DFT results

Compound, System, Theory, Remark, Result
clean Ru(0001) surface, "reaction MoCl5 → MoCl4* + Cl* at a full inhibitor layer of butanal (bound by butanal → C4H7O* + ½ H2; 3.8 per nm²), slab cell with a surface area of 1.57 nm²", rev-vdW-DF2//r2SCAN+rVV10, "not checked against measurements; a higher saddle may lie on the way; from a constrained structure, not a true saddle; the inhibitors move aside, over an unknown barrier; the top may be a constrained point on the way into the layer", "saddle-point energy relative to the isolated reactants -1.00 eV; ETS(inhibited) − ETS(uninhibited), each at its best site 4.08 eV"
F atom elimination from BHF upon gas-phase electron capture to leave the BH⁻ anion, -, r2SCAN-D4//ωB97X-D3(BJ), not checked against measurements, thermochemical threshold at 0 K 6.28 eV